{"compound": "wurtzite AlN", "space_group": "P6₃mc, No. 186", "system": "N_Al, charge -2, spin 1, about Cs symmetry, nucleus: Al with 4 N at 1.86 to 1.93 Å, 2.41 Å from the atom with the most spin, mean of 2 alike", "method": "DD-PBE0 on HSE06 geometries", "²⁷Al quadrupolar coupling constant [MHz]": 8.57, "Voronoi atomic spin population ρ [electrons]": 0.031}
{"compound": "Sc2Ni2In", "space_group": "P4/mbm", "system": "r2SCAN structure", "method": "r2SCAN + Boltzmann transport with a constant mean free path", "remark": "this method missed its lab check; so anisotropic that a polycrystal's value can lie far from the mean", "apparent carrier concentration from the magnitude of the mean Hall coefficient at 295 K [×10²² cm⁻³]": 1.60, "295 K Hall mobility per nm of MFP [cm² V⁻¹ s⁻¹]": 2.21}
{"compound": "clean (110) surface of molybdenum", "system": "reaction MoO2Cl2 → MoOCl2* + O* at a full inhibitor layer of HCOOH (bound by HCOOH → CHO2* + ½ H2; 7.2 per nm²), 1.54 nm² supercell, gas pressure 10 Pa", "method": "transition-state theory on optB88-vdW//r2SCAN+rVV10", "remark": "not checked against measurements; from a constrained structure, not a true saddle; the adsorbed precursor is ionized, so this holds only at about one per cell; with estimated vibrations", "kB T² d ln k/dT for the reaction from the adsorbed state at 400 °C [eV]": 0.58, "log10 of the rate constant from the adsorbed state in s⁻¹ at 400 °C": 7.2, "log10(r_fwd / s⁻¹) per site at 400 °C, reverse reaction neglected": -0.2}
{"compound": "bare ruthenium (0001) facet", "system": "etch step Cl2(g) → 2 Cl (each on 3 Ru) (Cl2 breaking its Cl-Cl bond), periodic surface cell, 1.01 nm² in area", "method": "r2SCAN+rVV10", "ΔZPE of reaction (separated reactants → product) [eV]": 0.03}
{"compound": "stack of two oppositely oriented SnSe₂ monolayers in the AbC CbA arrangement", "system": "out-of-plane pressure of 2 GPa, stacking labeled bottom to top, anions in uppercase", "method": "r2SCAN+rVV10", "remark": "not checked against measurements", "relative enthalpy H_rel (reference: AbC AcB stacking) [meV per unit cell]": 208.37, "interlayer separation measured between the facing planes of atoms [Å]": 3.572}
{"compound": "amorphous SiCN:H dielectric whose H atomic fraction is 21% (represented by Si₄₆N₃₂C₂₆H₂₈)", "system": "one N2 molecule, energetically preferred site in one glass model, centered 2.18 Å from the nearest atom of the unperturbed network, closest approach N–H at 2.21 Å, guest at rest", "method": "r2SCAN+rVV10", "remark": "the glass is a bond-switching model; for the intact gas, which may also react with the glass", "highest harmonic vibrational wavenumber of the guest in the rigid glass [cm^-1]": 2450, "2nd highest guest harmonic frequency in the frozen-host approximation [cm^-1]": 200, "3rd highest harmonic vibrational wavenumber of the guest in the rigid glass [cm^-1]": 190, "4th largest harmonic wavenumber of the guest species with the host immobilized [cm^-1]": 160, "5th largest harmonic wavenumber of the guest species with the host immobilized [cm^-1]": 130, "6th largest harmonic wavenumber of the guest species with the host immobilized [cm^-1]": 90}
{"compound": "A-type La₂O₃", "system": "V_O, net charge +1, total spin 1/2, O site coordinated by 6 La at 2.73 Å on average, approximate point group D3d", "method": "HSE06", "total net spin on lanthanum atoms [electrons]": 0.74, "total net spin on oxygen atoms [electrons]": 0.26}
{"compound": "wurtzite ZnO", "space_group": "P63mc", "system": "N on O's site next to interstitial Li, charge 0, atom: N with 1 Li at 1.93 Å and 4 Zn at 1.94 to 1.96 Å, part of the defect", "method": "HSE06 ΔSCF on r2SCAN geometries", "remark": "such values missed their lab check", "N 1s core-level shift with respect to N_O in the -1 charge state [eV]": 0.83}
{"compound": "freestanding (110)-oriented monoclinic Hf₀.₅Zr₀.₅O₂ (P21/c) thin film with a thickness of 8 cation layers", "system": "hafnium and zirconium occupying alternate planes, 3 H₂O added to each face of the 38 Å² cell", "method": "r2SCAN+rVV10", "remark": "not checked against measurements; sensitive to the arrangement of H", "interlayer spacing between cation layers 1 and 2 (numbered from the surface with the higher vacuum level) [Å]": 1.566, "interlayer spacing between cation layers 2 and 3 (numbered from the surface with the higher vacuum level) [Å]": 2.068, "interlayer spacing between cation layers 3 and 4 (numbered from the surface with the higher vacuum level) [Å]": 1.543, "interlayer spacing between cation layers 4 and 5 (numbered from the surface with the higher vacuum level) [Å]": 2.089, "interlayer spacing between cation layers 5 and 6 (numbered from the surface with the higher vacuum level) [Å]": 1.544, "interlayer spacing between cation layers 6 and 7 (numbered from the surface with the higher vacuum level) [Å]": 2.067}
{"compound": "RuSi (ruthenium silicide)", "space_group": "Pm3̄m, No. 221", "system": "(111)-oriented surface, outer planes as cut: Ru/Si/Ru/Si at depths of 0.0/0.8/1.7/2.5 Å", "method": "RPBE//rev-vdW-DF2", "remark": "not checked against measurements", "workfunction [eV]": 4.29}
{"compound": "amorphous SiO2 with 4.1 F per nm²", "system": "surface Si atom (bonded to F and 3 O, and to N of the adsorbate; 1.4 Å below the adsorbate-free surface's top heavy atom) beside intact adsorbed pyridine, coverage 0.69 per nm²", "method": "r2SCAN on r2SCAN+rVV10 geometries", "remark": "one small patch, and a learned potential made the glass; the surface is metastable, as it has a lower form", "Bader charge on Si in the ground state [e]": 3.25, "q_Bader(Si) with the core hole (hole charge included) [e]": 3.43}
{"compound": "the reaction SiClOC(CH3)(CHC(CH3)(O))* → acac* + SiCl* on Si-terminated NiSi2(111)", "system": "acac: acetylacetonate", "method": "rev-vdW-DF2", "dTS(O-Si), breaking bond [Å]": 2.26, "magnitude of the TS imaginary frequency with the slab atoms held fixed [cm^-1]": 143, "net adsorbate charge at the transition state from Bader analysis [e]": -1.15, "zero-point energy correction to the forward activation energy [eV]": -0.07}
{"compound": "gas-phase DEA reaction CF₃OCH₃ + e⁻ → CH₃OCF₂ + F⁻", "system": "parent molecule: methyl trifluoromethyl ether", "method": "B2GP-PLYP-D3(BJ)//ωB97X-D3(BJ)", "remark": "not checked against measurements", "thermochemical threshold Eth(0 K) [eV]": 1.99}
{"compound": "unimolecular gas-phase decomposition of Al(O₂CH)₃ to Al(O₂CH)₂ + O₂CH", "method": "PBE0-D3(BJ)//ωB97X-D3(BJ)", "remark": "not checked against measurements", "bond cleavage energy at 0 K [eV]": 5.71}
{"compound": "zinc-blende BN", "system": "Sb_B, BTE-RTA at 300 K, neutral defect density of 1e20 cm^-3", "method": "HSE06 (partly with r2SCAN force constants) + T-matrix and Boltzmann transport", "remark": "the same calculation in r2SCAN missed its lab check; from a small supercell, whose images affect the defect strongly", "phonon frequency at 50% thermal conductivity accumulation [THz]": 11, "phonon MFP at 50% thermal conductivity accumulation [nm]": 61}
{"compound": "CaPdIn", "space_group": "Pnma", "system": "r2SCAN structure, axes b < a < c", "method": "LAK", "ballistic conductance per unit area across the (001) plane [×10¹⁵ S/m²]": 0.329, "ballistic conductance per unit area across the (100) plane [×10¹⁵ S/m²]": 0.373, "ballistic conductance per unit area across the (010) plane [×10¹⁵ S/m²]": 0.543, "ballistic conductance per unit area across the (110) plane [×10¹⁵ S/m²]": 0.532, "ballistic conductance per unit area across the (101) plane [×10¹⁵ S/m²]": 0.366, "ballistic conductance per unit area across the (011) plane [×10¹⁵ S/m²]": 0.514}
{"compound": "Be-doped rock-salt MgO (4 Be replacing Mg in 16 formula units)", "system": "1 SQS cell, sp. gr. P1, (001) epi film fully strained on NbN", "method": "r2SCAN+rVV10", "remark": "not checked against measurements; the rock-salt cell is far from its ideal form", "mean beryllium–ligand distance [Å]": 1.645, "shortest Be–ligand distance [Å]": 1.564, "effective number of nearest neighbors around Be": 3.4, "maximum atomic displacement of Be relative to its ideal position [Å]": 1.09, "mean magnesium–ligand distance [Å]": 2.057, "shortest Mg–ligand distance [Å]": 1.920}
{"compound": "zinc interstitial in amorphous Si₃N₄", "system": "q = 0, average of the lowest-energy sites of the cells", "method": "DD-PBE0 on r2SCAN geometries", "remark": "not checked against measurements; a learned potential made the glass; the guest binds to a flaw of the glass in some cells", "incorporation energy relative to an isolated Zn atom [eV]": -0.45}
{"compound": "amorphous InGaZnO4", "system": "O atom (bonded to 1 In and 2 Ga; 3.89 Å from the defect) at interstitial H (charge +1; as a hydroxyl; nearest metals Zn at 2.3 Å, Ga at 2.4 Å, Zn at 2.8 Å, In at 3.0 Å and Ga at 3.1 Å)", "method": "r2SCAN", "remark": "not checked against measurements; a learned potential made the glass; the structure isn't a minimum in HSE06; includes a lasting rearrangement of the glass; without the cell's charged background, about 0.2 eV higher per unit of positive charge; with the core hole its sign may differ", "initial-state oxygen 1s core-electron binding energy minus its mean value in the film without defects [eV]": 0.41, "initial-state ΔBE(O 1s) vs. the same atom without the defect [eV]": -0.15}
{"compound": "rock-salt MgO", "system": "B_Mg-F_O pair, charge +1, Cs symmetry, local vibrational mode: the 3rd highest of 3", "method": "r2SCAN", "remark": "its lab check passed, but had no case like this", "ν_harm [cm^-1]": 764, "ω_harm (defect B: ¹¹B → ¹⁰B) [cm^-1]": 785}
{"compound": "the reactant complex of the gas-phase protolysis Al(CH3CH(CH3)O)(CH3)2 + N2H4 → Al(NH2NH)(CH3)2 + CH3CH(CH3)OH", "system": "singlet", "method": "ωB97X-D3(BJ)", "d(H–O) for the bond formed by the reaction [Å]": 2.12, "Mayer bond order for the hydrogen–oxygen bond established in the course of the reaction": 0.05}
{"compound": "pristine tungsten (100) surface", "system": "one impact of a neutral 8 eV He atom, incident along the normal, on a line that passes 0.35 Å from W 1.5 Å below the top and 1.87 Å from W 3.1 Å below the top, slab at 0 K, depths below the host's highest atom, negative above it", "method": "r2SCAN molecular dynamics", "remark": "one trajectory, not a mean", "projectile kinetic energy at 0.7 fs [eV]": 7.89, "projectile kinetic energy at 4 fs [eV]": 7.64, "projectile kinetic energy at 7.5 fs [eV]": 7.02, "projectile kinetic energy at 11.1 fs [eV]": 5.80, "projectile kinetic energy at 15.2 fs [eV]": 4.20, "projectile kinetic energy at 20 fs [eV]": 0.78}
{"compound": "non-crystalline In–Ga–Zn oxide with [In]:[Ga]:[Zn] = 2:2:1", "system": "O atom (bonded to 1 In, 2 Ga and 1 Zn; 3.46 Å from the defect) at interstitial H (charge -1; as a hydroxyl; nearest metals Ga at 2.7 Å, Zn at 2.7 Å, In at 2.9 Å, In at 2.9 Å and In at 3.1 Å)", "method": "r2SCAN", "remark": "such values missed their lab check; a learned potential made the glass; metals trap two of the electrons, and in HSE06 such forms are almost never as stable as charge +1", "NQCC C_Q for ¹⁷O [MHz]": 4.71, "η (EFG)": 0.82}
{"compound": "Cu on Hf's site in free-standing monolayer 1T-HfS2", "method": "HSE06", "remark": "not checked against measurements", "formation energy when neutral (from fcc Cu and hcp Hf) [eV]": 6.89}
{"compound": "tellurantimony (Sb₂Te₃)", "system": "Ru_Sb", "method": "r2SCAN+rVV10", "nearest-neighbor Ru-Te distance (charge state -1) [Å]": 2.69, "off-centre displacement of the Ru atom at charge -1 [Å]": 0.27}
{"compound": "reaction IrH(PF3)4(g) + 2 SiH3Cl(g) → IrSi(s) + 4 PF3(g) + SiCl2(g) + 7/2 H2(g)", "method": "CCSD(T) with measured sublimation enthalpies and rev-vdW-DF2's formation energy of the solid", "change in enthalpy on reaction, ΔH, at 298 K [eV]": 2.43}
{"compound": "reaction NH3* + Cl* → NH2* + HCl* on Ni/Si-terminated NiSi(010) (axes b < a < c)", "method": "rev-vdW-DF2", "remark": "not checked against measurements", "ΔEr (each adsorbed species calculated separately) [eV]": 1.24}
{"compound": "intermetallic Al₃Zr", "space_group": "I4/mmm, No. 139", "system": "off-center F on the Al site, Al 4d site, D0_23 structure", "method": "PBEsol + defect scattering theory", "remark": "not checked against measurements", "average residual resistivity per at.% over crystal directions, dilute limit [μΩ cm per at.%]": 44.0}
{"compound": "Ga₂S₃ monolayer in the α-In₂Se₃ structural family", "system": "biaxial strain ε = +1%, relaxation started from a polar configuration, tetrahedrally coordinated metal below and octahedrally coordinated metal above", "method": "HSE06 on r2SCAN+rVV10 geometries", "remark": "not checked against measurements", "theoretical band gap Eg [eV]": 2.68}
{"compound": "Al(CH₃)/Al₃Sc(111), Al/Sc-terminated surface", "system": "slab area 1.16 × 10⁻¹⁴ cm² per cell", "method": "optB88-vdW//rev-vdW-DF2", "remark": "not checked against measurements; at best metastable in rev-vdW-DF2; a forced packing, past saturation", "E_f per adsorbate at 11.2 nm⁻² (average, referenced to Al(s), CH₄(g) and H₂(g)) [eV]": 0.58}
{"compound": "clean α-Al₂O₃(0001)", "system": "O atom (bonded to H and C, and to Al of the surface) of intact adsorbed iPrOH, coverage 0.73 × 10¹⁴ cm⁻²", "method": "PBEsol ΔSCF on r2SCAN+rVV10 geometries", "O 1s XPS binding energy referred to the vacuum level of the surface before adsorption and calibrated to a single measured peak [eV]": 539.78, "O 1s core-level shift with respect to the substrate line [eV]": 4.32}
{"compound": "[Cu(CO₃)(H₂O)₄]⁰(aq)", "system": "distorted octahedral, doublet, ligand bound by 2 O; ligand, in any protonation state: carbonate", "method": "B3LYP-D4/C-PCM with no outer waters", "distance from Cu to the nearest O donor atom of the ligand [Å]": 1.994, "longest bond length from Cu to the ligand's O [Å]": 2.003, "shortest Cu–O(water) distance [Å]": 2.055, "max. copper–water bond length r(Cu–Ow) [Å]": 2.418}